Calculations on orthorhombic intermetallic MgYRh in Pnma with r2SCAN meta-GGA yield a ΔE_f of -0.68 eV atom⁻¹. Calculations on monoclinic PdAuSn6Sb2 (palladium gold tin antimonide) in C2 with DFT (PBEsol) yield a ΔE_f of -0.18 eV atom⁻¹. Calculations on monoclinic intermetallic MgAg3ZnGa in P2_1/m with PET-OMat-S (machine-learned potential) yield a ΔE_f of -0.09 eV atom⁻¹. Calculations on monoclinic intermetallic Pt3Cu4 in C2/m with SCAN+rVV10 (remark: doubtful: it includes the strain energy of another functional's geometry) yield a ΔE_f of -0.15 eV atom⁻¹. With DFT (PBEsol), we obtain for trigonal HfTi2C2N in P3m1 a ΔE_f of -1.27 eV atom⁻¹. Calculations on orthorhombic intermetallic Mg3RhGa2 in Immm with r2SCAN+SOC (remark: doubtful: it includes the strain energy of another functional's geometry) yield a ΔE_f of -0.36 eV atom⁻¹. With BEEF-vdW, we obtain for tetragonal SrLaGe4 (strontium lanthanum germanide) in I-4m2 (remark: doubtful: it includes the strain energy of another functional's geometry) a ΔE_f of -0.53 eV atom⁻¹. With DFT (PBEsol), we obtain for monoclinic Mo2WAl3O12 (molybdenum tungsten aluminum oxide) in C2/m a ΔE_f of -2.53 eV atom⁻¹. With r2SCAN+SOC, we obtain for orthorhombic Hf2TiN (hafnium titanium nitride) in Immm a ΔE_f of -1.03 eV atom⁻¹. With HSE06 hybrid DFT, we obtain for monoclinic Ca4Mg2As2BiSb in Cm a ΔE_f of -1.06 eV atom⁻¹. Calculations on InAlPSb in P21/m with PET-OMAD-S (machine-learned potential) yield a ΔE_f of -0.10 eV atom⁻¹. Calculations on tetragonal Ac4O4Br3Cl in I4mm with MACE-MPA-0 (machine-learned potential) yield a ΔE_f of -3.21 eV atom⁻¹. Calculations on hexagonal Ti3Ir3SiGe2 in P-62m with AM05 (remark: doubtful: it includes the strain energy of another functional's geometry) yield a ΔE_f of -0.86 eV atom⁻¹. With r2SCAN+D3(BJ), we obtain for orthorhombic Na2LiSc6Nb3N12 in Fmm2 a ΔE_f of -1.64 eV atom⁻¹. With rVV10, we obtain for a sheet of HfNb2Te6 in C2/m (1 layer) a ΔE_f of -0.35 eV atom⁻¹. With vdW-DF2, we obtain for orthorhombic CsC (cesium carbide) in Pnma (remark: doubtful: it includes the strain energy of another functional's geometry) a ΔE_f of -0.12 eV atom⁻¹. With r2SCAN meta-GGA, we obtain for orthorhombic intermetallic ScPd4ZnGa2 in Immm a ΔE_f of -0.71 eV atom⁻¹. Calculations on tetragonal FrTl2Cl3 (francium thallium chloride) in I4/mmm with DFT (PBEsol) yield a ΔE_f of -1.26 eV atom⁻¹. Calculations on TiVMoPt in F-43m with DFT (PBEsol) yield a ΔE_f of -0.45 eV atom⁻¹. Calculations on monoclinic ordered In1.5Ga2.5C3 in Pm with r2SCAN meta-GGA yield a ΔE_f of 0.67 eV atom⁻¹. Calculations on monoclinic Y4P4TeSe3 in Cm with BLYP (remark: doubtful: it includes the strain energy of another functional's geometry) yield a ΔE_f of -1.28 eV atom⁻¹. Calculations on rhombohedral Zr2TiVN4 (zirconium titanium vanadium nitride) in R3m with PET-OMAD-S (machine-learned potential) yield a ΔE_f of -1.72 eV atom⁻¹. Calculations on monoclinic ScSbO4 in P2_1/c with DFT (PBEsol) yield a ΔE_f of -2.39 eV atom⁻¹. With DFT (PBEsol), we obtain for hexagonal intermetallic Cu10Sn3 in P6_3/m a ΔE_f of -0.02 eV atom⁻¹.